DFT results

Within rev-vdW-DF2, a bilayer of α-In2Se3-type Ga2Se3 (fourfold side down) on α-In2Se3-type Ga2Se3 (fourfold side up) in AcBbA BaAcB stacking (sites lettered from the bottom, anions in capitals) (remark: not checked against measurements) is found to have an interlayer shear mode of rigid layers of 11.1 cm^-1 and a rigid-layer compressional mode frequency of 22.7 cm^-1. a parallel bilayer of CdI2-type ZnCl2 on H-MoTe2 in AbA CaB stacking (stacking order: bottom → top, anions: uppercase, in-plane lattices: strained to match) was studied in r²SCAN+rVV10 (remark: not checked against measurements; rough, as the fitted sliding curve is poor), where its interlayer shear mode of rigid layers equals 12.5 cm^-1. Within rev-vdW-DF2, an antiparallel bilayer of MoSi2N4 in AbBcBbA CbBaBbC stacking (stacking sequence read from the bottom up, capital letters denote anions) (remark: not checked against measurements) is found to have an interlayer shear mode of rigid layers of 9.1 cm^-1 and a rigid-layer compressional mode frequency of 30.3 cm^-1.